Computed values

| crystal | space group | case | method | remark | surface energy γ [J/m^2] |
|---|---|---|---|---|---|
| TiNbSi4 | F222 | (110) surface, 4.1 Å film | GGA-PBEsol | - | 2.3 |
| D019 Co₃Mo | - | (0001) surface, 6.1 Å thick | MACE-MPA-0 (machine-learned potential) | - | 2.5 |
| Sc₃Y₂N₅ | No. 71 | (010) surface, 4.6 Å thick | GGA-PBEsol | - | 1.1 |
| greenockite (CdS) | - | (101̄0) surface, 10.7 Å thick | GGA-PBEsol | - | 0.4 |
| C11b CuHf₂ | - | (001) surface, 5.6 Å thick | GGA-PBEsol | doubtful: it includes the strain energy of another functional's geometry | 2.6 |
| LiBC₅ | No. 38 | (010) surface, 7.6 Å thick | RPBE | doubtful: it includes the strain energy of another functional's geometry | 3.0 |
| MnMgGe | No. 129 | (100) surface, 5.8 Å thick | RPBE | doubtful: it includes the strain energy of another functional's geometry | 1.1 |
| gamma-MoC | P-6m2 | (11-20) surface, 8.7 Å film | GGA-PBEsol | - | 3.8 |
| Ga₃AsBi₂ | No. 44 | (010) surface, 13.0 Å thick | PET-MAD-S 1.6 (machine-learned potential) | - | 0.4 |
| Ga₂PAs | No. 31 | (100) surface, 7.9 Å thick | GGA-PBE | - | 0.6 |
| Ag₃Pd | No. 139 | (100) surface, 4.1 Å thick | PET-OMAD-S (machine-learned potential) | - | 1.3 |
| AgAuPt₂ | No. 12 | (010) surface, 5.6 Å thick | EAM (force field) | - | 1.7 |
| Sn₂CuPt | No. 164 | (101̄0) surface, 10.6 Å thick | GGA-PBE | doubtful: it includes the strain energy of another functional's geometry | 0.8 |
| Rh₂LiAs | No. 225 | (110) surface, 6.2 Å thick | SevenNet-0 (machine-learned potential) | - | 1.1 |
| CoLiPO₄ | No. 82 | (100) surface, 7.1 Å thick | PET-OMat-S (machine-learned potential) | - | 0.6 |
| wolframite-type TaInO₄ | - | (001) surface, 10.4 Å thick | DFT-LDA | doubtful: it includes the strain energy of another functional's geometry | 1.6 |
| Heusler AlMn₂V | No. 225 | (110) surface, 8.1 Å thick | GGA-PBEsol | doubtful | 2.8 |
| Ni3Cd2Sn2 | C2/m | (001) surface, 4.9 Å film | GGA-PBE | - | 0.8 |
| B1 PbTe | - | (001) surface, 16.1 Å thick | vdW-DF-cx | doubtful: it includes the strain energy of another functional's geometry | 0.4 |
| NiPtSi₂ | No. 31 | (100) surface, 10.5 Å thick | r²SCAN | doubtful: it includes the strain energy of another functional's geometry | 1.7 |
| Sn₂AsI | No. 166 | (112̄0) surface, 8.5 Å thick | PET-MAD-S 1.6 (machine-learned potential) | - | 0.3 |
| rutile IrO₂ | - | (001) surface, 6.4 Å thick | PET-OMat-S (machine-learned potential) | - | 2.2 |
| FeCrTe₂ | No. 164 | (112̄0) surface, 4.0 Å thick | DFT-LDA | doubtful: it includes the strain energy of another functional's geometry | 0.7 |
| GaIn₂As₂Sb | No. 44 | (010) surface, 19.3 Å thick | DFT-LDA | doubtful: it includes the strain energy of another functional's geometry | 0.7 |